Simulation summary

| compound | space group | system | theory | defect formation enthalpy ΔH$_{f}$ [eV] |
|---|---|---|---|---|
| orthorhombic Ti$_{6}$NbBi intermetallic | Amm2, #38 | V$_{Ti}^{0}$ center (site 3 of 4), supercell size: 32 atoms, reference: pure elements | r2SCAN meta-GGA | 1.7 |
| monoclinic AuK$_{2}$AsS$_{4}$ | P2$_{1}$/m, #11 | V$_{As}^{0}$ center, supercell size: 32 atoms, reference: pure elements | PET-MAD-S 1.6+D3(BJ) (machine-learned potential) | 1.7 |